[PBE] Cs2HgGeCl6 (space group Amm2), neutral Cu_i, 30-atom cell: mean density of states in a window of roughly ±0.4 eV centred on EF = 0.050 states/eV per atom
[PBEsol] TlGaTe2(101) slab (space group I4/mcm), 10.5 Å film: γ_surf = 0.38 J m-2
[r2SCAN] Ga3P2As(11-20) slab (space group P3m1), 7.8 Å film: ionisation energy = 5.44 eV
[LAK] InSbSe3, sheet (remark: doubtful: it includes the strain energy of another functional's geometry): E_f = -0.41 eV/atom